Computed values

## monoclinic hafnium oxide, substitutional iron on the hafnium site, charge +1, spin 5/2, about C1 symmetry, nucleus: Fe with 6 O at 1.80 to 2.21 Å, part of the defect and with the most spin
DFT-HSE06 results
remark: transition-metal guests' couplings missed their lab check; the orbital term is left out, and may be large
⁵⁷Fe isotropic HFC constant: -11.2 MHz
⁵⁷Fe dipolar hyperfine parameter A_dip (A∥ = A_iso + 2A_dip): 2.39 MHz

## silicon-I, interstitial hydrogen neighboring interstitial iron, charge 0, spin 3/2, about Cs symmetry, nucleus: Fe with 9 Si at 2.39 to 2.88 Å, part of the defect and with the most spin
r2SCAN on HSE06 geometries results
remark: transition-metal guests' couplings missed their lab check; the orbital term is left out, and may be large
⁵⁷Fe isotropic HFC constant: -9.08 MHz
⁵⁷Fe dipolar hyperfine parameter A_dip (A∥ = A_iso + 2A_dip): -1.92 MHz

## alpha-Al2O3 (R-3c), Fe on Al's site, charge -2, spin 3/2, about C3 symmetry, nucleus: Fe with 6 O at 2.02 to 2.29 Å, part of the defect and with the most spin
PBEsol on HSE06 geometries results
remark: transition-metal guests' couplings missed their lab check; the orbital term is left out, and may be large
⁵⁷Fe isotropic HFC constant: -15.6 MHz
⁵⁷Fe dipolar hyperfine parameter A_dip (A∥ = A_iso + 2A_dip): 2.43 MHz

## wurtzite GaN (P63mc), Fe on Ga's site next to a vacancy of N, charge 0, spin 2, about Cs symmetry, nucleus: Fe with 3 N at 1.99 to 2.03 Å, part of the defect and with the most spin
PBEsol on HSE06 geometries results
remark: transition-metal guests' couplings missed their lab check; the orbital term is left out, and may be large
⁵⁷Fe isotropic HFC constant: -7.88 MHz
⁵⁷Fe dipolar hyperfine parameter A_dip (A∥ = A_iso + 2A_dip): 4.56 MHz

## ordered Hf0.5Zr0.5O2 (Pc), substitutional iron on the hafnium site, polar orthorhombic phase, Hf and Zr in alternate (001) planes, charge 0, spin 3, about C1 symmetry, nucleus: Fe with 6 O at 2.03 to 2.09 Å, part of the defect and with the most spin
DD-PBE0 on HSE06 geometries results
remark: transition-metal guests' couplings missed their lab check; a lower, rearranged state exists; the orbital term is left out, and may be large
⁵⁷Fe isotropic HFC constant: -17.6 MHz
⁵⁷Fe dipolar hyperfine parameter A_dip (A∥ = A_iso + 2A_dip): 0.07 MHz

## beta-silicon nitride, interstitial iron, charge 0, spin 1, about S6 symmetry, nucleus: Fe with 6 N at 2.47 to 2.48 Å and 6 Si at 2.77 Å, part of the defect and with the most spin
DFT-HSE06 results
remark: transition-metal guests' couplings missed their lab check; the orbital term is left out, and may be large
⁵⁷Fe isotropic HFC constant: -83.9 MHz
⁵⁷Fe dipolar hyperfine parameter A_dip (A∥ = A_iso + 2A_dip): -1.21 MHz

## sinoite (disilicon dinitride oxide), substitutional iron on the silicon site, charge -2, spin 2, about C1 symmetry, nucleus: Fe with 1 O at 1.88 Å and 3 N at 1.98 Å, part of the defect and with the most spin
DFT-HSE06 results
remark: transition-metal guests' couplings missed their lab check; the orbital term is left out, and may be large
⁵⁷Fe isotropic HFC constant: -16.3 MHz
⁵⁷Fe dipolar hyperfine parameter A_dip (A∥ = A_iso + 2A_dip): 5.42 MHz